We ran DFT (r2SCAN) on Lu₃Ru₂Pd (space group P4/mmm) and found that its maximum ρλ over the transport axes is 16.3 ×10⁻¹⁶ Ω m². When HfNb₂Ru₅B₂ (space group Cmmm) is calculated with DFT (r2SCAN), the maximum ρλ over the transport axes is 55.0 ×10⁻¹⁶ Ω m². We ran DFT (r2SCAN) on La2Mg4NiAu (space group Amm2) and found that its maximum ρλ over the transport axes is 31.1 ×10⁻¹⁶ Ω m². When Sc5SiS4 (space group I4/m) is calculated with DFT (r2SCAN), the maximum ρλ over the transport axes is 16.6 ×10⁻¹⁶ Ω m².